## Cd2Sn2SbP3 [C2], electrons
r²SCAN + SOC results
remark: The undoped crystal's own electrons and holes change the coefficient by 10 μV/K or more up to 10¹⁸ per cm³ at 900 K, and the second set's often at heavier doping and lower temperature too. Those values hang on the gap, and on giving electrons and holes the same relaxation time. r2SCAN usually makes a gap too narrow. HSE06 gives these bands a gap of 0.79 eV
thermoelectric power at 600 K and a carrier density of 1e+18 cm⁻³: -233 uV/K
thermoelectric power at 600 K and a carrier density of 1e+19 cm⁻³: -97 uV/K

## BaCuSF [P4/nmm], holes
HSE06 + SOC results
thermoelectric power at 600 K and a carrier density of 1e+18 cm⁻³: 694 uV/K
thermoelectric power at 600 K and a carrier density of 1e+19 cm⁻³: 496 uV/K
thermoelectric power at 600 K and a carrier density of 1e+20 cm⁻³: 298 uV/K
thermoelectric power at 600 K and a carrier density of 1e+21 cm⁻³: 105 uV/K

## KCu2NbS4 [Ama2], holes
r²SCAN + SOC results
thermoelectric power at 600 K and a carrier density of 1e+18 cm⁻³: 737 uV/K
thermoelectric power at 600 K and a carrier density of 1e+19 cm⁻³: 539 uV/K
thermoelectric power at 600 K and a carrier density of 1e+20 cm⁻³: 342 uV/K
thermoelectric power at 600 K and a carrier density of 1e+21 cm⁻³: 154 uV/K

## Ga2Se5 [C2/m], electron transport
r²SCAN + SOC results
thermoelectric power at 600 K and a carrier density of 1e+18 cm⁻³: -520 uV/K
thermoelectric power at 600 K and a carrier density of 1e+19 cm⁻³: -326 uV/K
thermoelectric power at 600 K and a carrier density of 1e+20 cm⁻³: -158 uV/K
thermoelectric power at 600 K and a carrier density of 1e+21 cm⁻³: -52 uV/K

## Ba2OsH6 [Fm-3m], electrons
HSE06 + SOC results
thermoelectric power at 600 K and a carrier density of 1e+18 cm⁻³: -762 uV/K
thermoelectric power at 600 K and a carrier density of 1e+19 cm⁻³: -564 uV/K
thermoelectric power at 600 K and a carrier density of 1e+20 cm⁻³: -365 uV/K
thermoelectric power at 600 K and a carrier density of 1e+21 cm⁻³: -163 uV/K

## SrGeF6 [Fm-3m], holes
r²SCAN + SOC results
remark: The holes are so heavy that they may hop rather than move in bands, which the calculation assumes
thermoelectric power at 600 K and a carrier density of 1e+18 cm⁻³: 902 uV/K
thermoelectric power at 600 K and a carrier density of 1e+19 cm⁻³: 703 uV/K
thermoelectric power at 600 K and a carrier density of 1e+20 cm⁻³: 505 uV/K
thermoelectric power at 600 K and a carrier density of 1e+21 cm⁻³: 306 uV/K

## La3SbO7 [Cmcm], electrons
r²SCAN + SOC results
thermoelectric power at 600 K and a carrier density of 1e+18 cm⁻³: -527 uV/K
thermoelectric power at 600 K and a carrier density of 1e+19 cm⁻³: -331 uV/K
thermoelectric power at 600 K and a carrier density of 1e+20 cm⁻³: -151 uV/K
thermoelectric power at 600 K and a carrier density of 1e+21 cm⁻³: -42 uV/K

## ErPdSb [F-43m], electrons
r²SCAN + SOC results
remark: The undoped crystal's own electrons and holes change the coefficient by 10 μV/K or more up to 10¹⁸ per cm³ at 300 K, up to 10²⁰ at 600 K and up to 10²⁰ at 900 K, and the second set's often at heavier doping and lower temperature too. Those values, of which some even have their sign reversed, hang on the gap, and on giving electrons and holes the same relaxation time. In the DFT code and without spin-orbit coupling, HSE06 gives these bands a gap of 0.43 eV
thermoelectric power at 600 K and a carrier density of 1e+18 cm⁻³: 22 uV/K
thermoelectric power at 600 K and a carrier density of 1e+19 cm⁻³: -129 uV/K
thermoelectric power at 600 K and a carrier density of 1e+20 cm⁻³: -263 uV/K
thermoelectric power at 600 K and a carrier density of 1e+21 cm⁻³: -97 uV/K

## MgSb2Se4 [C2/m], electrons
r²SCAN + SOC results
remark: The undoped crystal's own electrons and holes change the coefficient by 10 μV/K or more up to 10¹⁸ per cm³ at 900 K, and the second set's often at heavier doping and lower temperature too. Those values hang on the gap, and on giving electrons and holes the same relaxation time. r2SCAN usually makes a gap too narrow. HSE06 gives these bands a gap of 1.21 eV
thermoelectric power at 600 K and a carrier density of 1e+18 cm⁻³: -454 uV/K
thermoelectric power at 600 K and a carrier density of 1e+19 cm⁻³: -262 uV/K
thermoelectric power at 600 K and a carrier density of 1e+20 cm⁻³: -117 uV/K

## CuAl(SO4)2 [C2/m], electrons
r²SCAN + SOC results
thermoelectric power at 600 K and a carrier density of 1e+18 cm⁻³: -528 uV/K
thermoelectric power at 600 K and a carrier density of 1e+19 cm⁻³: -332 uV/K
thermoelectric power at 600 K and a carrier density of 1e+20 cm⁻³: -150 uV/K
thermoelectric power at 600 K and a carrier density of 1e+21 cm⁻³: -38 uV/K

## pyroxene-type BiGaO3, electron transport
r²SCAN + SOC results
thermoelectric power at 600 K and a carrier density of 1e+18 cm⁻³: -462 uV/K
thermoelectric power at 600 K and a carrier density of 1e+19 cm⁻³: -268 uV/K
thermoelectric power at 600 K and a carrier density of 1e+20 cm⁻³: -104 uV/K

## C6H8Cl2N2O2Zn [Pc], electron transport
r²SCAN + SOC results
remark: The electrons are so heavy that they may hop rather than move in bands, which the calculation assumes
thermoelectric power at 600 K and a carrier density of 1e+18 cm⁻³: -758 uV/K
thermoelectric power at 600 K and a carrier density of 1e+19 cm⁻³: -560 uV/K
thermoelectric power at 600 K and a carrier density of 1e+20 cm⁻³: -361 uV/K
thermoelectric power at 600 K and a carrier density of 1e+21 cm⁻³: -157 uV/K

## Y2RhSbO7 [Imma], holes
r²SCAN + SOC results
thermoelectric power at 600 K and a carrier density of 1e+18 cm⁻³: 657 uV/K
thermoelectric power at 600 K and a carrier density of 1e+19 cm⁻³: 459 uV/K
thermoelectric power at 600 K and a carrier density of 1e+20 cm⁻³: 265 uV/K
thermoelectric power at 600 K and a carrier density of 1e+21 cm⁻³: 96 uV/K

## Li2SnSe3 [Cc], holes
HSE06 + SOC results
thermoelectric power at 600 K and a carrier density of 1e+18 cm⁻³: 609 uV/K
thermoelectric power at 600 K and a carrier density of 1e+19 cm⁻³: 412 uV/K
thermoelectric power at 600 K and a carrier density of 1e+20 cm⁻³: 227 uV/K
thermoelectric power at 600 K and a carrier density of 1e+21 cm⁻³: 92 uV/K

## Na3AgS2 [Ibam], holes
r²SCAN + SOC results
thermoelectric power at 600 K and a carrier density of 1e+18 cm⁻³: 741 uV/K
thermoelectric power at 600 K and a carrier density of 1e+19 cm⁻³: 543 uV/K
thermoelectric power at 600 K and a carrier density of 1e+20 cm⁻³: 346 uV/K
thermoelectric power at 600 K and a carrier density of 1e+21 cm⁻³: 162 uV/K

## W2SeS3 [P-6m2], electrons
r²SCAN + SOC results
remark: The undoped crystal's own electrons and holes change the coefficient by 10 μV/K or more up to 10¹⁸ per cm³ at 900 K, and the second set's often at heavier doping and lower temperature too. Those values hang on the gap, and on giving electrons and holes the same relaxation time. r2SCAN usually makes a gap too narrow. HSE06 gives these bands a gap of 1.14 eV
thermoelectric power at 600 K and a carrier density of 1e+18 cm⁻³: -664 uV/K
thermoelectric power at 600 K and a carrier density of 1e+19 cm⁻³: -466 uV/K
thermoelectric power at 600 K and a carrier density of 1e+20 cm⁻³: -273 uV/K
thermoelectric power at 600 K and a carrier density of 1e+21 cm⁻³: -108 uV/K

## Li8PtO6 [R-3], holes
HSE06 + SOC results
remark: The holes are so heavy that they may hop rather than move in bands, which the calculation assumes
thermoelectric power at 600 K and a carrier density of 1e+18 cm⁻³: 822 uV/K
thermoelectric power at 600 K and a carrier density of 1e+19 cm⁻³: 623 uV/K
thermoelectric power at 600 K and a carrier density of 1e+20 cm⁻³: 425 uV/K
thermoelectric power at 600 K and a carrier density of 1e+21 cm⁻³: 223 uV/K

## α-HgI2 [P42/nmc], electrons
r²SCAN + SOC results
thermoelectric power at 600 K and a carrier density of 1e+18 cm⁻³: -388 uV/K
thermoelectric power at 600 K and a carrier density of 1e+19 cm⁻³: -201 uV/K
thermoelectric power at 600 K and a carrier density of 1e+20 cm⁻³: -73 uV/K

## Ba3(BO3)P [P63/mmc], electrons
r²SCAN + SOC results
thermoelectric power at 600 K and a carrier density of 1e+18 cm⁻³: -659 uV/K
thermoelectric power at 600 K and a carrier density of 1e+19 cm⁻³: -462 uV/K
thermoelectric power at 600 K and a carrier density of 1e+20 cm⁻³: -269 uV/K
thermoelectric power at 600 K and a carrier density of 1e+21 cm⁻³: -109 uV/K

## ScV3O9 [C2/c], electron transport
r²SCAN + SOC results
thermoelectric power at 600 K and a carrier density of 1e+18 cm⁻³: -677 uV/K
thermoelectric power at 600 K and a carrier density of 1e+19 cm⁻³: -479 uV/K
thermoelectric power at 600 K and a carrier density of 1e+20 cm⁻³: -285 uV/K
thermoelectric power at 600 K and a carrier density of 1e+21 cm⁻³: -114 uV/K

## Ag2HgSiTeSe3 [Cm], electron transport
HSE06 + SOC results
thermoelectric power at 600 K and a carrier density of 1e+18 cm⁻³: -333 uV/K
thermoelectric power at 600 K and a carrier density of 1e+19 cm⁻³: -155 uV/K
thermoelectric power at 600 K and a carrier density of 1e+20 cm⁻³: -76 uV/K

## Hf3TiO8 [I-42m], holes
HSE06 + SOC results
thermoelectric power at 600 K and a carrier density of 1e+18 cm⁻³: 789 uV/K
thermoelectric power at 600 K and a carrier density of 1e+19 cm⁻³: 591 uV/K
thermoelectric power at 600 K and a carrier density of 1e+20 cm⁻³: 395 uV/K
thermoelectric power at 600 K and a carrier density of 1e+21 cm⁻³: 215 uV/K

## Zn5TeSe4 [I-4m2], holes
HSE06 + SOC results
thermoelectric power at 600 K and a carrier density of 1e+18 cm⁻³: 571 uV/K
thermoelectric power at 600 K and a carrier density of 1e+19 cm⁻³: 377 uV/K
thermoelectric power at 600 K and a carrier density of 1e+20 cm⁻³: 215 uV/K
thermoelectric power at 600 K and a carrier density of 1e+21 cm⁻³: 103 uV/K

## Cd2(SO4)(OH)2 [C2/c], electrons
HSE06 + SOC results
thermoelectric power at 600 K and a carrier density of 1e+18 cm⁻³: -475 uV/K
thermoelectric power at 600 K and a carrier density of 1e+19 cm⁻³: -280 uV/K
thermoelectric power at 600 K and a carrier density of 1e+20 cm⁻³: -111 uV/K

## KCuThS3 [Cmcm], electron transport
HSE06 + SOC results
thermoelectric power at 600 K and a carrier density of 1e+18 cm⁻³: -580 uV/K
thermoelectric power at 600 K and a carrier density of 1e+19 cm⁻³: -383 uV/K
thermoelectric power at 600 K and a carrier density of 1e+20 cm⁻³: -194 uV/K
thermoelectric power at 600 K and a carrier density of 1e+21 cm⁻³: -65 uV/K

## 2H-WTe2, electron transport
HSE06 + SOC results
thermoelectric power at 600 K and a carrier density of 1e+18 cm⁻³: -672 uV/K
thermoelectric power at 600 K and a carrier density of 1e+19 cm⁻³: -474 uV/K
thermoelectric power at 600 K and a carrier density of 1e+20 cm⁻³: -281 uV/K
thermoelectric power at 600 K and a carrier density of 1e+21 cm⁻³: -109 uV/K

## Y2SnF8 [C2/m], holes
r²SCAN + SOC results
thermoelectric power at 600 K and a carrier density of 1e+18 cm⁻³: 720 uV/K
thermoelectric power at 600 K and a carrier density of 1e+19 cm⁻³: 521 uV/K
thermoelectric power at 600 K and a carrier density of 1e+20 cm⁻³: 323 uV/K
thermoelectric power at 600 K and a carrier density of 1e+21 cm⁻³: 130 uV/K

## BaH2 [Pnma], electrons
r²SCAN + SOC results
thermoelectric power at 600 K and a carrier density of 1e+18 cm⁻³: -652 uV/K
thermoelectric power at 600 K and a carrier density of 1e+19 cm⁻³: -454 uV/K
thermoelectric power at 600 K and a carrier density of 1e+20 cm⁻³: -260 uV/K
thermoelectric power at 600 K and a carrier density of 1e+21 cm⁻³: -98 uV/K

## half-Heusler TiPtSn, holes
r²SCAN + SOC results
remark: The undoped crystal's own electrons and holes change the coefficient by 10 μV/K or more up to 10¹⁸ per cm³ at 600 K and up to 10¹⁹ at 900 K, and the second set's often at heavier doping and lower temperature too. Those values hang on the gap, and on giving electrons and holes the same relaxation time
thermoelectric power at 600 K and a carrier density of 1e+18 cm⁻³: 689 uV/K
thermoelectric power at 600 K and a carrier density of 1e+19 cm⁻³: 503 uV/K
thermoelectric power at 600 K and a carrier density of 1e+20 cm⁻³: 308 uV/K
thermoelectric power at 600 K and a carrier density of 1e+21 cm⁻³: 134 uV/K

## TaSbO5 [C2/c], holes
r²SCAN + SOC results
thermoelectric power at 600 K and a carrier density of 1e+18 cm⁻³: 686 uV/K
thermoelectric power at 600 K and a carrier density of 1e+19 cm⁻³: 489 uV/K
thermoelectric power at 600 K and a carrier density of 1e+20 cm⁻³: 295 uV/K
thermoelectric power at 600 K and a carrier density of 1e+21 cm⁻³: 132 uV/K

## InIrSe3 [R-3], electron transport
r²SCAN + SOC results
remark: The undoped crystal's own electrons and holes change the coefficient by 10 μV/K or more up to 10¹⁹ per cm³ at 600 K and up to 10¹⁹ at 900 K, and the second set's often at heavier doping and lower temperature too. Those values hang on the gap, and on giving electrons and holes the same relaxation time. r2SCAN usually makes a gap too narrow. HSE06 gives these bands a gap of 0.73 eV
thermoelectric power at 600 K and a carrier density of 1e+18 cm⁻³: -169 uV/K
thermoelectric power at 600 K and a carrier density of 1e+19 cm⁻³: -160 uV/K
thermoelectric power at 600 K and a carrier density of 1e+20 cm⁻³: -94 uV/K
thermoelectric power at 600 K and a carrier density of 1e+21 cm⁻³: -90 uV/K

## SrAs [P-62m], electron transport
HSE06 + SOC results
thermoelectric power at 600 K and a carrier density of 1e+18 cm⁻³: -483 uV/K
thermoelectric power at 600 K and a carrier density of 1e+19 cm⁻³: -300 uV/K
thermoelectric power at 600 K and a carrier density of 1e+20 cm⁻³: -140 uV/K
thermoelectric power at 600 K and a carrier density of 1e+21 cm⁻³: -63 uV/K